Calculated properties

optB86b-vdW on r2SCAN geometries gives Mo diffusing by the vacancy mechanism in ScAl in Pm-3m (on the Al sublattice, in a pair with one Al vacancy) (remark: not checked against measurements; the whole cell distorts, so it may depend on the cell's size; an upper bound; activation energies built on it missed their lab check) a migration barrier (in all three dimensions) of 2.76 eV and a top of the highest hop in which the guest moves (above the lowest guest-vacancy pair) of 2.51 eV.